DFT results

## antifluorite dirubidium oxide
AFQMC results
cohesion energy: 2.545 eV/atom
expt.: cohesive energy 179.8 kcal/mol (experimental atomization energy per formula unit)

## cubic perovskite caesium magnesium fluoride, initial space group I4/mcm
AFQMC results
cohesion energy: 4.487 eV/atom

## monoclinic GaAlBAs$_{3}$ (No. 8)
AFQMC results
cohesion energy: 3.849 eV/atom

## rhombohedral AgNCO (No. 160)
AFQMC results
cohesion energy: 4.706 eV/atom

## CaCu2Se2 (P-3m1)
AFQMC results
cohesion energy: 3.796 eV/atom

## orthorhombic CBrN (No. 44)
AFQMC results
cohesion energy: 4.099 eV/atom

## rhombohedral CaInCl$_{3}$ (No. 160)
AFQMC results
cohesion energy: 3.736 eV/atom